DFT results

HSE06 predicts that SrFe2S4 (space group I4/m) has a theoretical smallest direct gap of 2.758 eV and a largest spin moment on one atom of 3.719 μB.